DFT results

## Rb3KI4 in Cmmm
PET-MAD-S 1.6 (machine-learned potential) results
V/N: 49.0 Å³/atom